Calculated properties

* bare β-Ga2O3(010), Si atom (in H5Si2; bonded to 2 H and Si, and to O of the surface) of reacted Si2H6 (split into H5Si2 (on O) and H (on Ga)), coverage 0.73 per nm²: HSE06 ΔSCF on r2SCAN+rVV10 geometries (remark: not checked against measurements; the surface is metastable, as it has a lower form; other products may be lower) BE(Si 2p3/2) − BE(Si 2p3/2, Si bonded to 3 H and Si in Si2H6 gas) 0.62 eV